trigonal PdNiGe (space group P3m1), (112̄0) facet, 4.1 Å thick layer
functional: PBE
mean NN distance: 2.448 Å
height difference between the highest and lowest nuclei in the film: 2.727 Å
smallest interatomic separation: 2.393 Å

trigonal Hf₂TiCN₂ (space group P3̄m1), (101̄0) facet, 11.0 Å thick layer
functional: PBE
mean NN distance: 2.117 Å
height difference between the highest and lowest nuclei in the film: 9.801 Å
smallest interatomic separation: 1.920 Å

rhombohedral InBP₂ (space group R3m), (112̄0) facet, 5.5 Å thick layer
functional: PBE
mean NN distance: 2.087 Å
height difference between the highest and lowest nuclei in the film: 4.369 Å
smallest interatomic separation: 1.911 Å

ZrTiSeS3O2, sheet
functional: PBEsol
mean NN distance: 2.062 Å
thickness between the outermost atoms: 6.096 Å
lattice parameter a: 3.393 Å
lattice constant b: 4.823 Å
average distance from S to the nearest atom: 2.248 Å
average distance from O to the nearest atom: 1.798 Å